DFT results

| formula | space group | system | functional | remark | result |
|---|---|---|---|---|---|
| InSiS3 | - | 2D slab | r2SCAN | - | me* 0.29 mₑ |
| (0001)-oriented rhombohedral Fe4Co3 surface | No. 166 | 11.3 Å thin film | r2SCAN+rVV10 | doubtful: it includes the strain energy of another functional's geometry | surface energy 3.0 J/m^2 |
| AgNCO | Cmcm | neutral N-on-C antisite, 32-atom cell, from the pure elements | LDA | doubtful: it includes the strain energy of another functional's geometry | formation energy 0.3 eV |
| NbPtGe | P-6m2 | (11-20) surface, 12.9 Å film | PBEsol | doubtful | N(E) within ~0.2 eV of EF 0.673 states/eV per atom |
| orthorhombic TiNiGeSi | No. 31 | - | PBEsol | - | N(E) within ~0.2 eV of EF 0.324 states/eV per atom |
| monoclinic YNiZn3 | No. 11 | - | r2SCAN | - | shortest interatomic distance d_min 2.365 Å |
| SrPdZnGa2 | I-4m2 | (100) surface, 6.6 Å film | HSE06 | doubtful: it includes the strain energy of another functional's geometry | surface energy 0.9 J/m^2 |
| V3C | Pnma | (100) surface, 8.2 Å film | r2SCAN | - | N(E) within ~0.2 eV of EF 0.831 states/eV per atom |
| trigonal TaSi2 | No. 151 | Na atom occupying a Si lattice site (NaSi), 1/18 substitution | PET-OMAD-S (machine-learned potential) | - | substitution energy 3.0 eV |
| (101)-oriented tetragonal LaNi4Si2 surface | No. 140 | 7.7 Å thin film | r2SCAN | - | surface energy 1.6 J/m^2 |
| tetragonal CaLa6Te8 | No. 139 | neutral La monovacancy (VLa), vs. pure elements, 30 atoms/cell | r2SCAN+SOC | doubtful: it includes the strain energy of another functional's geometry | formation energy 2.4 eV |
| AgInGeS4 | I-4 | Al substituting for In, 1 in 5 | LDA | - | computed largest energy gap near the Fermi level 1.577 eV; computed E_LUMO − E_HOMO 1.577 eV |